DFT results

Q: What does RPBE ΔSCF on r²SCAN+rVV10 geometries give for a surface Ti atom (bonded to 5 N, and to O of the adsorbate; 0.1 Å above the adsorbate-free surface's top heavy atom; one of 2 alike) beside intact adsorbed O3 on pristine TiN (100) facet (coverage 0.86 per nm²) (remark: its lab check passed, but had no case like this; at best metastable, as a reacted form is lower)?
A: The ΔBE(Ti 2p3/2) vs. the substrate peak is 0.41 eV.